Simulation summary

* TaNbGe (Fmmm): r²SCAN atomic volume 16.9 Å^3/atom
* MgLaAgP2 (P3m1), in the MgLaAuP2 lattice: PBE0 computed minimum direct band gap 2.688 eV
* T′-La2CuO4, (100) plane strained biaxially by -2.25%, remaining dimensions unchanged: r²SCAN+SOC (remark: doubtful: the cell isn't fully relaxed) density of states within about 0.2 eV of the Fermi energy 0.106 states/eV per atom, elastic strain energy 15.15 meV per atom, average in-plane stress (σ_xx + σ_yy)/2 (tensile > 0) -7.932 GPa
* InAl2N3 (I-4m2), (001) plane strained biaxially by +1%, remaining dimensions unchanged: GGA-PBEsol (remark: without LO-TO splitting) top zone-centre optical mode 696 1/cm
* Co3NiAl4 (Im-3m): HSE (remark: doubtful; without LO-TO splitting) top zone-centre optical mode 366 1/cm
* NbVO5 (Pmn21), (001) plane strained biaxially by +2.4%, remaining dimensions unchanged: GGA-PBEsol elastic strain energy 11.09 meV per atom, average in-plane stress (σ_xx + σ_yy)/2 (tensile > 0) 5.255 GPa
* Cu3Pd (R-3m): HSE enthalpy of formation -0.07 eV atom⁻¹
* RbAgZnO2 (I4mm), on the lattice of RbKZnO2: evGW0@r²SCAN computed minimum direct band gap 1.679 eV